formula & theory & remark & adatom energy at the step bottom relative to the terrace [eV] \\
\hline
a single Zr adatom at an A step (with a square microfacet) of Ag(111) & DFT (PBEsol) & the adatom is metastable, as it's lower once it enters or rearranges the surface; functionals disagree on its spin & -1.062 \\
single Ir adatom at an A step (with a square microfacet) of Au(111) & RPBE & the adatom is metastable, as it's lower once it enters or rearranges the surface & -1.064 \\
lone Ti adatom at a step of W(110) whose edge runs along a close-packed row & RPBE & - & -0.587 \\
single Fe adatom at an A step (with a square microfacet) of Cu(111) & r²SCAN+rVV10 & - & -0.671 \\